{"compound": "CsAlF₄·2H₂O", "space_group": "C2/c", "method": "HSE06", "calculated bandgap energy [eV]": 8.64}
{"compound": "Cs₄CaCd₃Br₁₂", "space_group": "Im-3m", "method": "r2SCAN+rVV10", "electron effective mass for density of states calculations [m_e]": 0.28, "effective density of states in the conduction band at room temperature [per cm³]": 3.8e+18, "gap to the next-higher conduction band [eV]": 2.80, "hole effective mass [m_e]": 1.6, "density of states effective mass of holes [m_e]": 1.8, "effective density of states in the valence band at room temperature [per cm³]": 6e+19}
{"compound": "Sr₂NiRh", "space_group": "Amm2", "method": "r2SCAN", "minimum nickel–rhodium bond distance d_min [angstrom]": 2.32, "minimum strontium–rhodium bond distance d_min [angstrom]": 3.01, "minimum strontium–nickel bond distance d_min [angstrom]": 3.03}
{"compound": "Mg₄AgAl", "space_group": "I422", "method": "r2SCAN", "remark": "elastically unstable", "elastic modulus c11 [GPa]": 58.5, "elastic modulus c12 [GPa]": 62.5, "elastic modulus c13 [GPa]": 38.3, "elastic modulus c33 [GPa]": 86.1, "elastic modulus c44 [GPa]": 27.7, "elastic modulus c66 [GPa]": 20.0}
{"compound": "Sc₂MnGe₂", "space_group": "P4/mbm", "method": "r2SCAN", "logarithmic volume derivative of the magnetic moment": 0.72, "hydrostatic bulk modulus [GPa]": 87.8}
{"compound": "Ba2SrAs4", "space_group": "Fdd2", "method": "r2SCAN+rVV10", "electron effective mass for density of states calculations [m_e]": 0.53, "effective density of states in the conduction band at room temperature [per cm³]": 9.7e+18, "gap to the next-higher conduction band [eV]": 0.00, "hole effective mass [m_e]": 1.6, "density of states effective mass of holes [m_e]": 2.1, "effective density of states in the valence band at room temperature [per cm³]": 7.9e+19}
{"compound": "CsNa₂NpF₆", "space_group": "R3", "method": "r2SCAN shifted to the HSE06 gap", "zero-frequency electronic refractive index": 1.51, "clamped-ion dielectric permittivity ε(∞)": 2.28, "n(589 nm)": 1.52, "birefringence in the long-wavelength limit": 0.008, "optical anisotropy Δn (589 nm)": 0.012, "reciprocal dispersive power": 44}
{"compound": "ZnSb4(NH3)6S7", "space_group": "P-1", "method": "r2SCAN+rVV10", "K/μ": 2.20, "speed of sound (longitudinal) [km s⁻¹]": 3.28, "vt [km s⁻¹]": 1.75, "average sound speed v_avg [km s⁻¹]": 1.95, "Debye temp. [K]": 242, "minimal lattice thermal conductivity (k_min) [W/m-K]": 0.66}
{"compound": "ScMnRhSi₂", "space_group": "I-4m2", "method": "r2SCAN", "highest spin moment in any atom-centred sphere [μB]": 3.24}
{"compound": "AgBi₄Te₇", "space_group": "P-3m1", "method": "r2SCAN+rVV10", "reflectivity (450 nm) [%]": 69, "reflectivity (550 nm) [%]": 63, "reflectivity (633 nm) [%]": 63, "reflectivity (650 nm) [%]": 62}
{"compound": "Tl₃Bi₂PuSe₆", "space_group": "C2/m", "method": "r2SCAN+rVV10", "minimum plutonium–selenium bond distance d_min [angstrom]": 2.93, "minimum bismuth–selenium bond distance d_min [angstrom]": 2.95, "minimum thallium–selenium bond distance d_min [angstrom]": 3.26}
{"compound": "NaBa₃SbS₆", "space_group": "R-3c", "method": "r2SCAN+rVV10", "Bader volume averaged over Na sites [Å^3]": 9.6, "Bader volume averaged over Ba sites [Å^3]": 26.5, "Bader volume averaged over Sb sites [Å^3]": 14.7, "Bader volume averaged over S sites [Å^3]": 31.6}
{"compound": "Ti₄Co₃Zn", "space_group": "Pmmm", "method": "r2SCAN", "volume-normalized absorption cross section of a small nanosphere in water (400–700 nm) [μm²/μm³]": 9.4, "volume-normalized absorption cross section of a small nanosphere in water (700–1350 nm) [μm²/μm³]": 5.7}
{"compound": "Sc₁₂Mg₃Zr", "space_group": "P4/mmm", "method": "r2SCAN", "Sc-3d N(EF) per eV per Sc atom": 0.94, "Zr-4d N(EF) per eV per Zr atom": 0.76}
{"compound": "Na₂SrHgBr₆", "space_group": "R3", "method": "r2SCAN+rVV10", "energy spacing of the two uppermost valence bands [eV]": 0.00}
{"compound": "ZrCr₂CP", "space_group": "Cmcm", "method": "r2SCAN", "occupied P 3p band center relative to the Fermi level [eV]": -5.23}